InKCs2Br4 in P2/m, K_i^×, 32-atom cell, from the pure elements
functional: vdW-DF-cx
remark: doubtful: it includes the strain energy of another functional's geometry
E_f: 0.72 eV

Tl2BiAsTe4 in P2/m, neutral Tl vacancy (site 1 of 2), 32-atom cell, from the pure elements
functional: r²SCAN
remark: doubtful: the cell's symmetry or starting geometry may have kept it from a lower structure
E_f: 0.89 eV

2H-vanadium diselenide, H_i^×, 24-atom cell, V-rich
functional: r²SCAN+D3(BJ)
E_f: 0.06 eV

W3Ta3B4 in C2, V_B^× (site 3 of 3), 30-atom cell, from the pure elements
functional: GGA-PBEsol
E_f: 2.32 eV